Task: estimate the rev-vdW-DF2 with HSE06 band edges result for Ag<sub>i</sub> in wurtzite CdSe (chemical potentials referenced to the elemental phases) (remark: a lower state may be missing; not checked against measurements).
Answer: formation energy ΔE<sub>f</sub> with the Fermi level at the center of the bandgap 0.61 eV and stable charge state q at midgap E<sub>F</sub> 1 e

Task: estimate the rev-vdW-DF2 with HSE06 band edges result for I<sub>P</sub> in In<sub>4</sub>AsP<sub>3</sub> (P-43m, no. 215) (ordered alloy, chemical potentials referenced to the elemental phases) (remark: not converged with the cell's size; not checked against measurements).
Answer: formation energy ΔE<sub>f</sub> with the Fermi level at the center of the bandgap 0.63 eV and stable charge state q at midgap E<sub>F</sub> 2 e

Task: estimate the r²SCAN with HSE06 band edges result for interstitial Mo in Ga3AlP4 (P-43m) (an ordered alloy, with the pure elements as reservoirs) (remark: a lower state may be missing; not checked against measurements).
Answer: formation energy ΔE<sub>f</sub> with the Fermi level at the center of the bandgap 3.42 eV and stable charge state q at midgap E<sub>F</sub> 0.00 e

Task: estimate the rev-vdW-DF2 with HSE06 band edges result for Gd<sub>Al</sub> in Al<sub>7</sub>GaN<sub>8</sub> (Cm, no. 8) (alloy with ordered site occupancy, 2a crystallographic site with 4 adjacent nitrogen atoms, 1.90 Å away on average, μ<sub>i</sub> set to the energy per atom of each pure element) (remark: not converged with the cell's size; the guest's 4f shell is frozen; not checked against measurements).
Answer: formation energy ΔE<sub>f</sub> with the Fermi level at the center of the bandgap 2.07 eV and stable charge state q at midgap E<sub>F</sub> 0.00 e